Simulation summary

Compound & Symmetry & System & Method & Result \\
\hline
tetragonal Pb4SSe2Te & P4/mmm, #123 & - & DFT-r2SCAN & average electron effective mass 0.15 mₑ \\
tetragonal SnAu8 & I4/mmm, #139 & - & SevenNet-l3i5 (machine-learned potential) & ΔH_f -0.03 eV per atom \\
tetragonal In2Sr4N & I41/amd, #141 & N-site P, 1-in-4 replacement & DFT-HSE06 & substitution energy E_sub -0.19 eV \\
monoclinic Cu2BaGe & C2/m, #12 & - & DFT-r2SCAN & electronic density of states near the Fermi level (within about 0.4 eV) 0.386 states/eV per atom \\
scheelite-type hafnium germanate & - & Ge-site Zn, 1-in-4 replacement & DFT-r2SCAN & unit-cell parameter a 4.912 angstrom; lattice constant c 10.45 angstrom; mean dopant–neighbour distance over the 4 closest atoms 1.912 angstrom; atomic volume change ΔΩ/Ω_0 1.718 % \\
Y4Pd3Ge & Pmm2 & neutral Y vacancy (next to 1 Ge and 6 Pd), 32-atom cell, from the pure elements & DFT-r2SCAN & energy of formation 2.94 eV \\
monoclinic MnMo2V6 (010) surface & C2/m, #12 & t_film = 4.3 Å & r2SCAN+rVV10 & γ_surf 3.19 J/m² \\
orthorhombic Ag2SeO4 (silver selenate) & Fddd, #70 & (001) surface, t_film = 15.7 Å & r2SCAN+D3(BJ) & electron affinity 5.39 eV \\
monoclinic ordered Zn0.5Cd0.5O & Cm, #8 & - & r2SCAN+SOC & energy of mixing ΔE_mix (reference states: ZnO and CdO, both in space group P63mc) 6.374 meV per atom \\
monoclinic HgCu2SiS2Se2 & C2, #5 & Si-site vanadium, 1-in-4 replacement & DFT-r2SCAN & unit-cell parameter a 11.94 angstrom; unit-cell edge length b 5.616 angstrom; lattice constant c 5.623 angstrom; mean dopant–neighbour distance over the 4 closest atoms 2.300 angstrom; atomic volume change ΔΩ/Ω_0 0.682 % \\
orthorhombic CoCuLuAsP & C2221, #20 & - & DFT-PBEsol & ΔH_f -0.68 eV per atom \\
orthorhombic CoMnGe (010) surface & - & t_film = 7.4 Å & HSEsol & electron work function 4.72 eV \\